crystal & space group & functional & result \\
\hline
tetragonal Sr₂Pd₄AsP₃ & P-4m2 & r2SCAN & average Bader volume of Sr 17.4 Å3; average Bader volume of Pd 18.7 Å3; average Bader volume of As 18.8 Å3; average Bader volume of P 19.1 Å3 \\
monoclinic Rb₃Au₂TlSb₂ & Pm & r2SCAN+rVV10 & number of electrons in occupied 4p states per Rb atom 6.0; occupied Rb 4p band center relative to the valence band maximum -12.48 eV; number of electrons in occupied 5d states per Au atom 9.7; occupied Au 5d band center relative to the valence band maximum -4.27 eV; number of electrons in occupied 6s states per Tl atom 1.9; occupied Tl 6s band center relative to the valence band maximum -6.06 eV \\
orthorhombic Hf₄PtGa₃ & Pmm2 & r2SCAN & reflectivity (450 nm) 43 %; reflectivity (550 nm) 49 %; reflectivity (633 nm) 52 %; reflectivity (650 nm) 52 % \\
La3Cu2Zn & P4/mmm & r2SCAN & L* 80; a* -3; yellowness (b*) 1; CIELAB chroma 3 \\